First-principles data

amorphous HfO₂ with no terminating surface groups, reaction Ru(tmm)(CO)3 → Ru(tmm)(CO)2* + CO (Ru(tmm)(CO)3 = tricarbonyl(trimethylenemethane)ruthenium) at a full inhibitor layer of butanethiol (bound by BuSH → C4H9S* + H*; 0.8 per nm²), at a gas pressure of 10 Pa, in a 1.19 nm² simulation cell by transition-state theory on HSE06-D3(BJ)//r2SCAN+rVV10 (remark: not checked against measurements; from a constrained structure, not a true saddle; one patch of a glass that a learned potential made; with estimated vibrations) => log10(net TOF / s⁻¹) at 150 °C, without competing reactions -14.2, log10(net TOF / s⁻¹) at 250 °C, without competing reactions -10.6, log10(net TOF / s⁻¹) at 350 °C, without competing reactions -9.0